Crystal & Space group & Case & Functional & Remark & Result & measured \\
\hline
rhombohedral ordered Sn$_{2.5}$Ge$_{1.5}$C & R3m & - & PET-OMAD-S (machine-learned potential) & - & volume 23.0 Å3/atom & - \\
Pt8Li & I4/mmm & on the lattice of Pt8Cu & r²SCAN & - & stiffness matrix element C33 319.5 GPa; stiffness matrix element C44 110.9 GPa; Poisson's ratio (Hill) 0.328; polycrystalline P-wave velocity 4.280 km s⁻¹; transverse wave speed c$_T$ in a polycrystalline solid 2.164 km s⁻¹; elastic-constant Debye temperature T$_D$ 293.4 K & - \\
hexagonal potassium scandium indium oxide (K$_2$ScInO$_4$) & P$\bar{6}$m2 & +1% biaxial strain in the (0001) plane & PET-OMat-S (machine-learned potential) & - & volume 14.8 Å3/atom & - \\
ZnSb2SeSCl2 & Cm & - & GGA-PBEsol & - & polycrystalline P-wave velocity 3.159 km s⁻¹; transverse wave speed c$_T$ in a polycrystalline solid 1.870 km s⁻¹; elastic-constant Debye temperature T$_D$ 209.9 K & - \\
tetragonal Mn$_2$GeSe$_4$ & I$\bar{4}$2m & -2.4% uniaxial strain along [001] & HLE16 & doubtful & reciprocal of the direction-averaged inverse hole effective mass 3.721 m_e & - \\
cubic manganese technetium fluoride (MnTcF$_6$) & Fm$\bar{3}$m & no spin & GGA-PBEsol & - & E − E$_{FM}$ (FM-initialized reference) 2794 meV per Mn atom & - \\
rhombohedral Lu$_2$SbBi & R$\bar{3}$m & - & PET-OMat-S (machine-learned potential) & - & shear modulus (VRH average) 29.40 GPa; VRH-averaged elastic modulus E 74.96 GPa; stiffness matrix element C11 92.43 GPa; stiffness matrix element C12 30.87 GPa; stiffness matrix element C13 42.88 GPa; stiffness matrix element C33 80.96 GPa & - \\
orthorhombic titanium vanadium carbide (Ti$_3$VC$_4$) & Cmmm & - & GGA-PBEsol & - & volume 9.6 Å3/atom & - \\
rhombohedral ordered Cd$_{0.2}$Hg$_{0.4}$Zn$_{0.4}$Se & R3m & - & GGA-PBEsol & without LO-TO splitting & highest optical phonon frequency at Γ 222 1/cm & - \\
trigonal Hf$_2$VS$_5$Te & P3m1 & on the lattice of Hf2TaS5Te & DFT-LDA & - & calculated band gap E$_g$ 0.00 eV & - \\
monoclinic hafnium chromium silicide (Hf$_2$CrSi$_2$) & C2/m & spins ferromagnetic & DFT-LDA & - & magnetic moment per atom 0.17 μB per atom & - \\
high-pressure clinoenstatite (MgSiO3) & C2/c & +3.6% shear strain between [001] and [010] & HSE06+BSE & - & refractive index n at 589 nm with electron-hole interaction 1.720 & unstrained MgSiO3 (clinoenstatite): refractive index 1.66 (at 589 nm, single value) \\
orthorhombic Ag$_3$Sn & - & +4.5% shear strain between [010] and [001] & OFR2 & - & average DOS within approximately ±0.2 eV of the Fermi level 0.281 states/eV per atom & - \\
rhombohedral CoPdGeSi$_3$ & R3m & on the lattice of CoNiGeSi3 & r²SCAN & - & mean nearest-neighbour distance 2.254 Å; average distance from the Pd site to its 8 nearest neighbors 2.416 Å & - \\
Pt3NiGe4 & Pm & - & OFR2 & doubtful: it includes the strain energy of another functional's geometry & formation enthalpy -0.42 eV atom⁻¹ & - \\
hexagonal intermetallic ZrCo$_7$ & P$\bar{6}$m2 & - & MS-PBEl & doubtful: it includes the strain energy of another functional's geometry & formation enthalpy 0.04 eV atom⁻¹ & - \\
rhombohedral cadmium sulfide (CdS) & R3m & +3% uniaxial strain along [1-100] & DFT-LDA & - & calculated direct gap E$_g$,dir 1.119 eV & unstrained CdS (P63mc): band gap 2.42 eV (bulk) \\
AuCuIn2O2Se2 & P-4m2 & - & TM & - & formation enthalpy -0.63 eV atom⁻¹ & - \\
tetragonal intermetallic Hf$_3$FeRh$_2$ & P4/mmm & +2.4% biaxial strain in the (001) plane, other dimensions held & r²SCAN & - & mean nearest-neighbour distance 2.803 Å; shortest center-to-vertex distance in the Rh coordination polyhedron 2.813 Å; longest Rh bond length in the first coordination shell 3.294 Å & - \\
cubic AsTe & Fm$\bar{3}$m & - & DFT-LDA & - & average DOS within approximately ±0.2 eV of the Fermi level 0.496 states/eV per atom; ⟨v$_F$⟩ 15.87 10⁵ m/s & - \\
HfZrS3 & C2/m & +0.8% uniaxial strain along [100] & r²SCAN & - & average DOS within approximately ±0.2 eV of the Fermi level 0.447 states/eV per atom; strain energy 0.484 meV/atom; uniaxial stress σ (positive in tension) 0.977 GPa & - \\
rhombohedral lithium indium oxide (LiInO$_2$) & R$\bar{3}$m & - & r²SCAN & - & formation enthalpy -1.86 eV atom⁻¹ & - \\
rhombohedral bismuth gallium chloride (BiGaCl$_6$) & R$\bar{3}$ & - & LDA (VWN) & - & calculated direct gap E$_g$,dir 2.552 eV & - \\
rhombohedral LaOF & - & - & HSE06+D3(BJ) & - & calculated direct gap E$_g$,dir 5.846 eV & - \\
tetragonal intermetallic Co$_2$PtPd & P4/nmm & - & r²SCAN & - & minimum optical phonon frequency ω$_{min}$ at the Γ point (imaginary modes negative) 57.72 1/cm & - \\
orthorhombic molybdenum chromium carbide (MoCr$_2$C) & Cmcm & - & r²SCAN & - & longest Mo bond length in the first coordination shell 2.930 Å & - \\
hexagonal SrHOCl & P6$_3$mc & +2.25% biaxial strain in the (11-20) plane & GGA-PBEsol & - & effective mass of electrons 0.40 m_e & - \\
tetragonal intermetallic Co$_2$CuAl$_4$ & I4/mmm & - & GGA-PBEsol & without LO-TO splitting & highest optical phonon frequency at Γ 318 1/cm & - \\
tetragonal cesium rhodium bromide (Cs$_2$RhBr$_5$) & P4/mmm & on the lattice of Cs2RhCl5 & PBEsol+DMFT & - & calculated band gap E$_g$ 0.00 eV & - \\
HfTi2N2 & Immm & - & PET-OMAD-S (machine-learned potential) & - & minimum optical phonon frequency ω$_{min}$ at the Γ point (imaginary modes negative) 161.2 1/cm & - \\
orthorhombic potassium silver oxide (KAgO$_2$) & Pmmm & -2% biaxial strain in the (001) plane & AM05 & - & volume 15.8 Å3/atom & - \\
Al3PAs2 & I-4m2 & - & r²SCAN & - & volume 22.0 Å3/atom & - \\